First-principles data

Crystal	Space group	Theory	Calculated direct band gap [eV]	Calculated E_g (with SOC) [eV]
HgFeCl14	#5	HSE	1.12	1.11